DFT results

Calculations on the reaction of the OH⁻ anion with SiH2(GeH3)–GeH3 (model compound for SiGe) that cleaves the Si–Ge linkage in water (microsolvated by 4 extra waters, 1 mol/L etchant, associative route) with ωB97M-V/SMD//B3LYP-D4 (remark: this method missed its lab check; ωB97M-V's barriers for Ge and SiGe are far above those from measured etch rates) yield a gas-phase electronic contribution to the activation free energy at 25 °C of -56.8 kJ mol⁻¹, a ΔΔG‡_solv (continuum model, 25 °C) of 44.3 kJ mol⁻¹, a zero-point component ΔE_ZPE of the Gibbs activation energy at 25 °C of 9.5 kJ mol⁻¹, a thermal correction to ΔH‡ at 25 °C (ZPE not included) of -0.8 kJ mol⁻¹ and a -TΔS term in the Gibbs free energy barrier at 25 °C of 54.9 kJ mol⁻¹.
With ωB97M-V/SMD//B3LYP-D4, we obtain for the reaction of the HF2⁻ anion with Zr(OH)3–OZr(OH)3 (model compound for ZrO2) that cleaves the Zr–O linkage in water (no added explicit water, 1 mol L⁻¹ etchant, pathway initiated by coordination of the incoming group at the metal) (remark: this method missed its lab check; the metal has fewer neighbors than in many solids, so may react far more easily than its film; the metal may hold too few waters; with so few waters the barrier may be far off; ωB97M-V's barriers on metals are below measured ones; forms with a further bridge, which can be much lower, were left out) a gas-phase electronic contribution to the activation free energy at 25 °C of 64.0 kJ mol⁻¹, a ΔΔG‡_solv (continuum model, 25 °C) of 7.6 kJ mol⁻¹, a zero-point component ΔE_ZPE of the Gibbs activation energy at 25 °C of -5.6 kJ mol⁻¹, a thermal correction to ΔH‡ at 25 °C (ZPE not included) of -2.2 kJ mol⁻¹ and a -TΔS term in the Gibbs free energy barrier at 25 °C of 4.6 kJ mol⁻¹.
Calculations on the aqueous reaction TiF3-NH2 + F⁻ (Ti–N cleavage, cluster model of an oxidized Ti nitride surface) (1 M etchant, 3 more waters treated explicitly, bond from the metal to the incoming group forms first) with ωB97M-V/SMD//B3LYP-D4 (remark: this method missed its lab check; the metal has fewer neighbors than in many solids, so may react far more easily than its film; the metal may hold too few waters; ωB97M-V's barriers on metals are below measured ones) yield a gas-phase electronic contribution to the activation free energy at 25 °C of 7.8 kJ mol⁻¹, a zero-point component ΔE_ZPE of the Gibbs activation energy at 25 °C of 4.5 kJ mol⁻¹, a thermal correction to ΔH‡ at 25 °C (ZPE not included) of -1.9 kJ mol⁻¹ and a -TΔS term in the Gibbs free energy barrier at 25 °C of 3.4 kJ mol⁻¹.
Calculations on the aqueous cleavage of the Si-N bond of Si(NH2)2(OH)-NHSiH3 (a cluster model of silicon nitride) by F⁻ (4 further explicit waters, etchant at 1 mol/L, associative path) with ωB97M-V/SMD//B3LYP-D4 (remark: this method missed its lab check; ωB97M-V's Si-N barriers are far below those from measured etch rates) yield a gas-phase electronic contribution to the activation free energy at 25 °C of -50.2 kJ mol⁻¹, a ΔΔG‡_solv (continuum model, 25 °C) of 46.3 kJ mol⁻¹, a zero-point component ΔE_ZPE of the Gibbs activation energy at 25 °C of 7.4 kJ mol⁻¹, a thermal correction to ΔH‡ at 25 °C (ZPE not included) of -6.8 kJ mol⁻¹ and a -TΔS term in the Gibbs free energy barrier at 25 °C of 68.1 kJ mol⁻¹.
With ωB97M-V/SMD//B3LYP-D4, we obtain for the aqueous cleavage of the Si-H bond of Si(OSiH3)(SiH3)2-H (a cluster model of silicon's native oxide) by HF with H3O⁺ (associative mechanism, 3 additional explicit waters, preformed etchant complex at 1 mol/L) (remark: this method missed its lab check) a gas-phase electronic contribution to the activation free energy at 25 °C of 57.0 kJ mol⁻¹, a ΔΔG‡_solv (continuum model, 25 °C) of -39.3 kJ mol⁻¹, a zero-point component ΔE_ZPE of the Gibbs activation energy at 25 °C of 6.6 kJ mol⁻¹, a thermal correction to ΔH‡ at 25 °C (ZPE not included) of -0.9 kJ mol⁻¹ and a -TΔS term in the Gibbs free energy barrier at 25 °C of 58.8 kJ mol⁻¹.
With ωB97M-V/SMD//B3LYP-D4, we obtain for the aqueous cleavage of the Si-N bond of Si(OPO(OH)2)(OH)2-NHSiH3 (a cluster model of nitride in phosphoric acid) by HF with H3PO4 (associative mechanism, 3 additional explicit waters, preformed etchant complex at 1 mol/L) (remark: this method missed its lab check; ωB97M-V's Si-N barriers are far below those from measured etch rates) a gas-phase electronic contribution to the activation free energy at 25 °C of 100.0 kJ mol⁻¹, a ΔΔG‡_solv (continuum model, 25 °C) of -31.3 kJ mol⁻¹, a zero-point component ΔE_ZPE of the Gibbs activation energy at 25 °C of -2.8 kJ mol⁻¹, a thermal correction to ΔH‡ at 25 °C (ZPE not included) of -0.8 kJ mol⁻¹ and a -TΔS term in the Gibbs free energy barrier at 25 °C of -1.3 kJ mol⁻¹.
With ωB97M-V/SMD//B3LYP-D4, we obtain for N(CH3)4⁺-assisted Ge–Si cleavage by aqueous OH⁻ in the Ge(OH)3-SiH3 model of SiGe (associative mechanism, 3 additional explicit waters, preformed etchant complex at 1 mol/L) (remark: this method missed its lab check; ωB97M-V's barriers for Ge and SiGe are far above those from measured etch rates) a gas-phase electronic contribution to the activation free energy at 25 °C of 91.1 kJ mol⁻¹, a ΔΔG‡_solv (continuum model, 25 °C) of -6.0 kJ mol⁻¹, a zero-point component ΔE_ZPE of the Gibbs activation energy at 25 °C of -10.8 kJ mol⁻¹, a thermal correction to ΔH‡ at 25 °C (ZPE not included) of -4.4 kJ mol⁻¹ and a -TΔS term in the Gibbs free energy barrier at 25 °C of 11.1 kJ mol⁻¹.
With ωB97M-V/SMD//B3LYP-D4, we obtain for the Ge-Ge bond rupture of GeH-Ge under attack by HF2⁻ in aqueous solution, at a corner of a ten-atom cage of germanium with H caps, as on a (111) face (cluster model) (adduct-free direct pathway, 1 M etchant, 3 added explicit waters) (remark: this method missed its lab check; rough, as its top isn't a saddle; ωB97M-V's barriers for Ge and SiGe are far above those from measured etch rates) a gas-phase electronic contribution to the activation free energy at 25 °C of 9.2 kJ mol⁻¹, a ΔΔG‡_solv (continuum model, 25 °C) of 87.4 kJ mol⁻¹, a zero-point component ΔE_ZPE of the Gibbs activation energy at 25 °C of 1.0 kJ mol⁻¹, a thermal correction to ΔH‡ at 25 °C (ZPE not included) of 3.7 kJ mol⁻¹ and a -TΔS term in the Gibbs free energy barrier at 25 °C of 47.0 kJ mol⁻¹.
Calculations on germanium–germanium bond cleavage of Ge(GeH3)3–GeH3 by HF with H3O⁺ in water, modelling germanium (3 further explicit H2O molecules, [etchant] 1 M, preassociated, dissociative path) with ωB97M-V/SMD//B3LYP-D4 (remark: this method missed its lab check; ωB97M-V's barriers for Ge and SiGe are far above those from measured etch rates) yield a gas-phase electronic contribution to the activation free energy at 25 °C of 88.9 kJ mol⁻¹, a ΔΔG‡_solv (continuum model, 25 °C) of 33.3 kJ mol⁻¹, a zero-point component ΔE_ZPE of the Gibbs activation energy at 25 °C of -2.1 kJ mol⁻¹, a thermal correction to ΔH‡ at 25 °C (ZPE not included) of 3.9 kJ mol⁻¹ and a -TΔS term in the Gibbs free energy barrier at 25 °C of 48.7 kJ mol⁻¹.
Calculations on neutral hydrolysis of the Si–C bond of the SiC or SiCO model cluster SiF3-CH2Si(OH)3 in water (3 additional explicit water molecules, pure water, associative mechanism) with ωB97M-V/SMD//B3LYP-D4 (remark: this method missed its lab check) yield a gas-phase electronic contribution to the activation free energy at 25 °C of 146.0 kJ mol⁻¹, a ΔΔG‡_solv (continuum model, 25 °C) of -38.9 kJ mol⁻¹, a zero-point component ΔE_ZPE of the Gibbs activation energy at 25 °C of -0.6 kJ mol⁻¹, a thermal correction to ΔH‡ at 25 °C (ZPE not included) of -2.0 kJ mol⁻¹ and a -TΔS term in the Gibbs free energy barrier at 25 °C of 50.2 kJ mol⁻¹.
With ωB97M-V/SMD//B3LYP-D4, we obtain for the aqueous oxidation of the Si-Ge bond of SiH(GeH3)2-GeH3 (a cluster model of SiGe) by H2O2 with NH3 (3 further explicit waters, etchant at 1 mol/L, its parts already together, multistep oxidation) (remark: this method missed its lab check; ωB97M-V's barriers for Ge and SiGe are far above those from measured etch rates) a gas-phase electronic contribution to the activation free energy at 25 °C of 35.7 kJ mol⁻¹, a ΔΔG‡_solv (continuum model, 25 °C) of -6.8 kJ mol⁻¹, a zero-point component ΔE_ZPE of the Gibbs activation energy at 25 °C of 2.0 kJ mol⁻¹, a thermal correction to ΔH‡ at 25 °C (ZPE not included) of 2.4 kJ mol⁻¹ and a -TΔS term in the Gibbs free energy barrier at 25 °C of 50.5 kJ mol⁻¹.
With ωB97M-V/SMD//B3LYP-D4, we obtain for the aqueous oxidation of the Si-B bond of SiH2(OH)-BH3⁻ (a cluster model of boron-doped silicon) by H2O2 with HCl (3 more explicit waters, c(etchant) = 1 mol/L, etchant preassembled, oxidation in one step) (remark: this method missed its lab check; another of the molecules may react from a side branch more easily; a lower path may exist) a gas-phase electronic contribution to the activation free energy at 25 °C of 142.0 kJ mol⁻¹, a ΔΔG‡_solv (continuum model, 25 °C) of -20.4 kJ mol⁻¹, a zero-point component ΔE_ZPE of the Gibbs activation energy at 25 °C of -8.9 kJ mol⁻¹, a thermal correction to ΔH‡ at 25 °C (ZPE not included) of -3.0 kJ mol⁻¹ and a -TΔS term in the Gibbs free energy barrier at 25 °C of 8.6 kJ mol⁻¹.
With ωB97M-V/SMD//B3LYP-D4, we obtain for the aqueous cleavage of the Hf-O bond of Hf(OSiH3)2(OH)-OSiH3 (a cluster model of a silicate of Hf) by HF2⁻ (3 further explicit waters, etchant at 1 mol/L, a path on which the metal first binds the new group) (remark: this method missed its lab check; the metal has fewer neighbors than in many solids, so may react far more easily than its film; the metal may hold too few waters; ωB97M-V's barriers on metals are below measured ones; forms with a further bridge, which can be much lower, were left out) a gas-phase electronic contribution to the activation free energy at 25 °C of 46.6 kJ mol⁻¹, a ΔΔG‡_solv (continuum model, 25 °C) of 23.1 kJ mol⁻¹, a zero-point component ΔE_ZPE of the Gibbs activation energy at 25 °C of -5.6 kJ mol⁻¹, a thermal correction to ΔH‡ at 25 °C (ZPE not included) of -0.3 kJ mol⁻¹ and a -TΔS term in the Gibbs free energy barrier at 25 °C of 0.2 kJ mol⁻¹.
With ωB97M-V/SMD//B3LYP-D4, we obtain for the aqueous cleavage of the Si-O bond of Si(OH)3-OGe(OH)3 (a cluster model of SiGe's oxide) by HF with H3PO4 (associative mechanism, 3 additional explicit waters, preformed etchant complex at 1 mol/L) (remark: this method missed its lab check) a gas-phase electronic contribution to the activation free energy at 25 °C of -91.7 kJ mol⁻¹, a ΔΔG‡_solv (continuum model, 25 °C) of 68.4 kJ mol⁻¹, a zero-point component ΔE_ZPE of the Gibbs activation energy at 25 °C of 14.9 kJ mol⁻¹, a thermal correction to ΔH‡ at 25 °C (ZPE not included) of -8.3 kJ mol⁻¹ and a -TΔS term in the Gibbs free energy barrier at 25 °C of 76.3 kJ mol⁻¹.
With ωB97M-V/SMD//B3LYP-D4, we obtain for the cleavage of the Si–O bond by H3PO4 in water for the SiF3-OSi(OH)3 cluster model of SiO2 (microsolvated by 4 extra waters, 1 mol/L etchant, associative route) (remark: this method missed its lab check; the vibrations don't confirm a saddle) a gas-phase electronic contribution to the activation free energy at 25 °C of -28.9 kJ mol⁻¹, a ΔΔG‡_solv (continuum model, 25 °C) of -11.1 kJ mol⁻¹, a zero-point component ΔE_ZPE of the Gibbs activation energy at 25 °C of 13.9 kJ mol⁻¹, a thermal correction to ΔH‡ at 25 °C (ZPE not included) of -6.6 kJ mol⁻¹ and a -TΔS term in the Gibbs free energy barrier at 25 °C of 73.5 kJ mol⁻¹.
Calculations on W-N bond breaking by aqueous HCl etchant on surface-oxidized W nitride (surface cluster model WO2(OH)-NHWO2OH) (extra explicit H2O: 3, etchant: 1 mol/L, preassociated, pathway: metal binds incoming ligand first) with ωB97M-V/SMD//B3LYP-D4 (remark: this method missed its lab check; the metal has fewer neighbors than in many solids, so may react far more easily than its film; the metal may hold too few waters; ωB97M-V's barriers on metals are below measured ones; forms with a further bridge, which can be much lower, were left out) yield a gas-phase electronic contribution to the activation free energy at 25 °C of -10.6 kJ mol⁻¹, a ΔΔG‡_solv (continuum model, 25 °C) of 41.7 kJ mol⁻¹, a zero-point component ΔE_ZPE of the Gibbs activation energy at 25 °C of -4.2 kJ mol⁻¹, a thermal correction to ΔH‡ at 25 °C (ZPE not included) of -2.6 kJ mol⁻¹ and a -TΔS term in the Gibbs free energy barrier at 25 °C of 5.1 kJ mol⁻¹.